bimolecular gas-phase exchange MoCl$_{5}$ + BH$_{3}$ → MoHCl$_{4}$ + BH$_{2}$Cl by ωB97X-D3(BJ) -> length of the new molybdenum–hydrogen bond in the first reaction product 1.64 Å, Mayer's bond order for the new molybdenum-hydrogen bond in the first-listed product 0.92, first product's Hirshfeld charge on molybdenum 0.61 e
gaseous MoH4 by PBE0-D3(BJ) -> Mo-H bond length (central atom to ligand) 1.687 Å, IAO charge on the central Mo 0.79 e, QTAIM charge on the central Mo 1.44 e
bimolecular gas-phase exchange MoO$_{2}$I$_{2}$ + BH$_{3}$ → MoH(O)$_{2}$I + BH$_{2}$I by ωB97X-D3(BJ) -> length of the new molybdenum–hydrogen bond in the first reaction product 1.70 Å, Mayer's bond order for the new molybdenum-hydrogen bond in the first-listed product 0.93, first product's Hirshfeld charge on molybdenum 0.79 e, distance between the newly bonded B and I atoms in the second product 2.10 Å, B–I Mayer bond order in the second product (new bond) 1.36, q(B) (Hirshfeld, second product) 0.12 e
transition state of the gas-phase ligand exchange MoH2Cp2 + SiH3N(CH3)2 → MoH(N(CH3)2)Cp2 + SiH4, S = 0 pathway by ωB97X-D3(BJ) -> length of the Mo-H bond being cleaved 2.29 Å, Mayer bond order for the Mo-H bond being cleaved 0.28, length of the Si-N bond being cleaved 1.86 Å, Mayer bond order for the Si-N bond being cleaved 0.70, forming Mo–N bond length 2.71 Å, Mayer's bond order for the nascent molybdenum-nitrogen bond 0.22
reactant complex of the gas-phase reaction MoH2Cp2 + SiF(OSiH3)3 → MoHCp2F + SiH(OSiH3)3, singlet; second reactant: a molecular model of a fluoride; surface modeled: silica by ωB97X-D3(BJ) -> scissile Mo–H bond distance 1.67 Å, Mo-H Mayer bond order (bond broken by the reaction) 0.80, scissile Si–F bond distance 1.59 Å, Si-F Mayer bond order (bond broken by the reaction) 1.15, d(Mo–F) for the bond formed by the reaction 4.21 Å, molybdenum-fluorine bond order from Mayer analysis for the bond that the reaction forms 0.00
the gas-phase insertion MoH2Cp2 + SiCl2 → MoH(SiHCl2)Cp2 by ωB97X-D3(BJ) -> internuclear distance R(Mo-H) of the ruptured bond in the reaction product 3.38 Å, MBO of the broken Mo–H bond in the product 0.00, new Mo–Si bond length in the product 2.44 Å, Mayer bond order of the new Mo-Si bond in the product 0.91, new Si–H bond length in the product 1.48 Å, Mayer bond order of the new Si-H bond in the product 0.93